Calculated properties

Within DFT-r2SCAN, SrIr4Ge2 [P42/mnm] (element: Ge) is found to have a field gradient Vzz at Ge of 6.38 10²¹ V/m², an asymmetry η of the gradient at Ge of 0.05, a quadrupole coupling of ⁷³Ge of 30.25 MHz and a frequency of ⁷³Ge's highest NQR line of 5.04 MHz.